Calculated properties

a single Ru adatom on Cu(111) with Ni in a quarter of its top layer by RPBE (remark: not checked against measurements; the added element's arrangement is assumed) => E_d (hopping, easiest direction) 0.541 eV
single Co adatom on one pseudomorphic layer of W grown on Mo(110) by r2SCAN+rVV10 (remark: not checked against measurements; functionals disagree on its spin; the added element's arrangement is assumed) => E_d (hopping, easiest direction) 0.553 eV
one adsorbed Pt atom on an Ru(0001) substrate by DFT-PBEsol (remark: the same calculation in r2SCAN+rVV10 missed its lab check on barriers) => E_d (hopping, easiest direction) 0.274 eV
lone Mo atom adsorbed on W(110) with both in-plane lattice constants expanded by 1.5% by r2SCAN+rVV10 (remark: not checked against measurements) => E_d (hopping, easiest direction) 0.832 eV
one adsorbed W atom on a (110)-oriented Ta substrate compressed by 1.5% along both in-plane directions by r2SCAN+rVV10 (remark: not checked against measurements) => E_d (hopping, easiest direction) 0.732 eV
adsorbed Ir monomer on two Ir monolayers grown pseudomorphically on Rh(111) by r2SCAN+rVV10 (remark: not checked against measurements; the program warned about an electronic state; functionals disagree on its spin; the slab's magnetism may be an artefact; the added element's arrangement is assumed) => E_d (hopping, easiest direction) 0.309 eV
single copper adatom on the (0001) surface of cobalt with quarter-monolayer nitrogen coverage by r2SCAN+rVV10 (remark: not checked against measurements; the added element's arrangement is assumed) => E_d (hopping, easiest direction) 0.165 eV
isolated Pt adatom on the clean, Ti-terminated TiN(111) surface by r2SCAN+rVV10 (remark: this method missed its lab check on barriers; the program warned about an electronic state; the slab's magnetism may be an artefact) => E_d (hopping, easiest direction) 0.271 eV